Computed values

GdVB$_{4}$ [Pbam] by r²SCAN => Gd 5d partial density of states at the Fermi level per eV per Gd atom 0.19, Gd 4f partial density of states at the Fermi level per eV per Gd atom 0.036, V 3d partial density of states at the Fermi level per eV per V atom 0.71, B 2p partial density of states at the Fermi level per eV per B atom 0.062
SrLa$_{2}$Bi$_{9}$ [P4/mmm] by r2SCAN+rVV10 => C$_{11}$ 66.7 GPa, C$_{12}$ 49.9 GPa, C$_{13}$ 48.2 GPa, C$_{33}$ 65.8 GPa, C$_{44}$ 22.5 GPa, C$_{66}$ 25.6 GPa
ZnFeTi(PO4)3 [R3c] by r2SCAN+U shifted to the HSE06 gap => refractive index n (λ → ∞) 1.81, optical dielectric constant 3.27, n(589 nm) 1.85, Δn(λ → ∞) 0.012, birefringence at a wavelength of 589 nm 0.008, V$_{d}$ 25
CsAgAl$_{2}$Br$_{8}$ [P$\bar{3}$] by r2SCAN+rVV10 => effective mass of electrons 0.38 m_0